an O vacancy with added H near the interface of amorphous HfO2 on amorphous InGaZn4O7, 0.1 Å into the amorphous InGaZn4O7 from interface 2 / HSE06 hybrid DFT (remark: one site in one model; a lower structure may be missing; the passivant doesn't stay bonded at the defect; includes a wider rearrangement of the stack; its depth differs with its charge; not checked against measurements) / EB, positive when bound, relative to interstitial H 4.7 Å deep in amorphous HfO2, EF = E_VBM of amorphous InGaZn4O7: -0.60 eV / hydrogen binding energy with respect to interstitial H 4.7 Å into amorphous HfO2 (positive = bound), Fermi level in the middle of the amorphous InGaZn4O7 band gap: -0.60 eV / H dissociation energy to interstitial H 4.7 Å into a-HfO2, EF at the CBM of a-InGaZn4O7: -0.60 eV